DFT results

r2SCAN+rVV10 predicts that AlN (wurtzite), Ga content 8.33% and Y content 8.33% of cation sites (cell and ions relaxed to zero stress, one Al40Ga4Y4N48 SQS cell, single ferroelectric domain) (remark: this method missed its lab check) has a piezoelectric strain constant d33 of 6.5 pm/V, a piezoelectric strain constant d31 of -2.7 pm/V, a piezoelectric strain constant d15 of -3.7 pm/V and a clamped-film piezoelectric coefficient d33,f along c of 4.67 pm/V.
DFT-PBEsol gives polar orthorhombic (Pca21) ZrO2 with Zn on 3.12% of the cation sites and compensating vacancies on 1.56% of the O sites (zero stress, single Zr31ZnO63 SQS, single domain, axis 1 ∥ long axis, axis 3 ∥ P (fluorite reference)) (remark: not checked against measurements) a piezoelectric strain constant d33 of -2.0 pm/V, a piezoelectric strain constant d31 of -2.5 pm/V, a piezoelectric strain constant d32 of -3.5 pm/V, a piezoelectric strain constant d15 of -2.9 pm/V, a piezoelectric strain constant d24 of 9.8 pm/V and a clamped-film piezoelectric coefficient d33,f along c of -3.97 pm/V.